{"compound": "chalcopyrite GaCuSe₂", "system": "(110) face, 7.9 Å thin film", "method": "PBEsol", "VBM depth below vacuum [eV]": 5.2}
{"compound": "La₂CaSbN", "space_group": "P4/mmm", "system": "neutral lanthanum-site vacancy (V_La), 30-atom supercell", "method": "r2SCAN", "average outward breathing displacement of the defect's nearest neighbours [Å]": 0.127, "max. displacement of host atoms [Å]": 0.322}
{"compound": "Cu5Si2S7", "space_group": "C2", "system": "neutral N interstitial, 28-atom cell", "method": "LDA", "N(E) within ~0.4 eV of EF [states/eV per atom]": 0.350}
{"compound": "CmCl₃", "space_group": "P6₃/m", "method": "optPBE-vdW", "magnetic moment [Bohr magnetons per atom]": 1.8}
{"compound": "Zn₃Cd₂S₃Se₂", "space_group": "Imm2", "system": "(100) face, 7.9 Å thin film", "method": "HSEsol+SOC", "conduction band minimum below the vacuum level [eV]": 3.8}
{"compound": "SrIr2B2", "space_group": "Fddd", "system": "neutral Sr vacancy, 30-atom cell, from the pure elements", "method": "GAM", "remark": "doubtful: it includes the strain energy of another functional's geometry", "energy of formation [eV]": 1.8}
{"compound": "AgNa₂PO₄", "space_group": "I-42m", "system": "(100) face, 4.8 Å thin film", "method": "PBEsol", "surface formation energy [J m-2]": 0.4}
{"compound": "LaNaSe₂", "space_group": "R-3m", "method": "sX-LDA", "calculated min. direct gap [eV]": 3.033}
{"compound": "MgZrIrIn", "space_group": "F-43m", "method": "PBEsol", "mh* (harmonic average over directions) [m0]": 0.560, "G_Hill [GPa]": 52.50, "E_VRH [GPa]": 140.2, "elastic stiffness coefficient c11 [GPa]": 168.7, "elastic stiffness coefficient c12 [GPa]": 128.1}
{"compound": "BaAgBi", "space_group": "P-6m2", "system": "(11-20) surface, 4.9 Å film", "method": "r2SCAN", "conduction band minimum below the vacuum level [eV]": 2.7}
{"compound": "Sc2SbTe", "space_group": "R-3m", "system": "Zr substituting for Sc, 1 in 14", "method": "PET-OMAD-S (machine-learned potential)", "ΔE_sub [eV]": 1.0}
{"compound": "InGa3AlP5", "space_group": "Cm", "method": "PET-OMat-S (machine-learned potential)", "atomic volume [A^3/atom]": 22}
{"compound": "CaB₂SiO₆", "space_group": "R-3", "method": "LDA", "calculated widest gap in the density of states around EF [eV]": 5.735, "calculated highest occupied to lowest unoccupied eigenvalue gap [eV]": 5.735}
{"compound": "GaCuTe₂", "system": "(110) slab, ~8 Å thick, outermost Te replaced by Se", "method": "SCAN", "conduction band minimum below the vacuum level [eV]": 4.0}
{"compound": "BiCsSTe", "space_group": "R3m", "system": "(11-20) face, 13.0 Å thin film", "method": "PBEsol", "conduction band minimum below the vacuum level [eV]": 2.6}
{"compound": "Al₅NiLa₃", "space_group": "P-62m", "method": "PBEsol", "elastic stiffness coefficient c33 [GPa]": 104.2, "elastic stiffness coefficient c44 [GPa]": 63.92, "Poisson's ratio from the Hill-averaged bulk and shear moduli": 0.267}